intermetallic Ho2Os2Al in Immm / r²SCAN / formation energy -0.48 eV/atom
thorium hafnium zirconium carbide ThHfZr2C4 in R3m / r²SCAN / volume 14.3 Å³/atom
Mg2Pt3In in Cmmm / r²SCAN / density 12.81 g/cm³ / energy above competing phases 7 meV/atom / cohesive energy 4.62 eV/atom / states at Fermi level 0.20 per eV per atom
scandium hafnium silicide Sc3HfSi8 in Pmm2, (1 1 3) face / r²SCAN / surface energy 1.47 J/m2